Task: estimate the r²SCAN+rVV10 shifted to the HSE06 gap result for Na2PmDyTe4 (P2/m) (remark: 4f levels left out).
Answer: theoretical onset energy in excess of the band gap E_g 1.01 eV, energy at which direct absorption first reaches 10 per micrometre 2.81 eV, direct contribution to the absorption coefficient at 589 nm 0.099 per μm and η_max of an ideal 0.5 μm thick solar cell (direct transitions only) 7.6 %

Task: estimate the r²SCAN+rVV10 result for monoclinic SnIn2BiTe4 (No. 10).
Answer: theoretical band gap E_g 0.00 eV